{"formula": "CuGeTe2", "sg": "I-42d, #122", "xc": "r2SCAN meta-GGA", "structural energy difference, α-NaFeO2-type minus given structure [meV/atom]": -3}